DyAuPd$_{4}$ (F-43m, #216) by DFT-PBEsol → electron spin polarization in an energy window around E$_{F}$ -67.57 %, maximum atom-resolved spin moment 4.835 μB
CuAgIrBr$_{6}$ (R3, #146), +2.4% equibiaxial strain in (0001), other strain components zero by optPBE-vdW (remark: doubtful: the smearing may have much effect on the result) → electron spin polarization in an energy window around E$_{F}$ -38.48 %, maximum atom-resolved spin moment 0.296 μB
CeOF (P6$_{3}$/mmc, #194) by DFT-PBEsol → electron spin polarization in an energy window around E$_{F}$ 99.88 %, maximum atom-resolved spin moment 0.903 μB
InVF$_{6}$ (Fm-3m, #225) by v2-sregTM → electron spin polarization in an energy window around E$_{F}$ 100 %, maximum atom-resolved spin moment 1.852 μB
RbCuAlF$_{6}$ (P312, #149) by DFT-PBEsol → electron spin polarization in an energy window around E$_{F}$ -100 %, maximum atom-resolved spin moment 0.740 μB
RbTiBr$_{3}$ (P6$_{3}$/mmc, #194), (11-20)-plane biaxial strain: -1.6% by OFR2 (remark: doubtful) → electron spin polarization in an energy window around E$_{F}$ 77.86 %